Ga<sub>3</sub>Cu<sub>2</sub> in P4/mmm, #123 | r²SCAN | G: 32.1 GPa | modulus of elasticity: 87.1 GPa
Mn<sub>2</sub>Sr<sub>2</sub>BaSi<sub>4</sub>O<sub>14</sub> in C2, #5 | r2SCAN+U | G: 46 GPa | modulus of elasticity: 121 GPa